Computed values

We ran r²SCAN on ThCr2Si2-type SrPd2Sb2 [I4/mmm] (+0.75% biaxial strain in the (001) plane) and found that its D(E) averaged from about 0.2 eV below to about 0.2 eV above EF is 0.355 states/eV per atom. When ordered In0.5Al0.125Ga0.375P0.75As0.25 [Pm] (biaxially strained by -2.4% in the (001) plane) is calculated with GFN1-xTB (tight binding), the V/N is 23.5 Å^3/atom. We ran PET-OMAD-S+D3(BJ) (machine-learned potential) on ordered MoS1.5Se0.5 [P3m1] (under +3.6% shear between [11-20] and [0001]) (remark: without LO-TO splitting) and found that its top zone-centre optical mode is 461 cm^-1. When AgAlO2 [P63/mmc] (+4.5% biaxial strain in the (0001) plane) is calculated with WC, the strain energy per atom is 44.85 meV/atom and the average in-plane stress (tensile positive) is 13.12 GPa. We ran rigid-ion Morse (force field) on cubic SrTiO3 and found that its energy difference ΔE with respect to the Amm2 phase is 0.00 meV/atom. When HfMoSi [Pnma] is calculated with CHGNet 0.3.0 (machine-learned potential), the V/N is 16.8 Å^3/atom. We ran LDA on a sheet of MgCl2 and found that its conduction band minimum below the vacuum level is 2.28 eV. When RbCuTiN2 [P-4m2] is calculated with PBE, the density ρ is 4.369 g cm⁻³, the mean NN distance is 2.219 angstrom, the a-axis lattice constant is 3.612 angstrom, the unit-cell parameter c is 6.550 angstrom and the average nearest-neighbor distance at the 4-coordinate Ti site is 2.035 angstrom. When HgZn3S3Se [P3m1] is calculated with PET-OMat-S (machine-learned potential), the B0 is 58 GPa. We ran PET-OMat-S (machine-learned potential) on MnRu3 [P4/mmm] and found that its B0 is 122 GPa. When LiHg [R-3m] is calculated with PBEsol (remark: doubtful), the mean NN distance is 2.866 angstrom and the unit-cell parameter c is 13.22 angstrom. When ordered Ge0.5Si0.5O2 [P21] is calculated with r²SCAN, the V/N is 15.4 Å^3/atom. We ran PBE on Mg5CdO6 [C2/m] (biaxially strained by -0.75% in the (001) plane) (remark: doubtful) and found that its hole conductivity effective mass (directional harmonic mean) is 3.129 m0. When ordered NaTa0.5Nb0.5O3 [P4/m] (biaxially strained by +3% in the (001) plane, cell otherwise fixed) is calculated with HSE06@PBE, the computed min. direct gap is 3.734 eV. We ran LAK on ordered PtGe0.125Si0.875 [Cm] (biaxially strained by +1% in the (010) plane) and found that its D(E) averaged from about 0.4 eV below to about 0.4 eV above EF is 0.247 states/eV per atom. We ran LDA on Mg4H7F [Amm2] (remark: doubtful: it includes the strain energy of another functional's geometry) and found that its heat of formation is -0.73 eV atom⁻¹.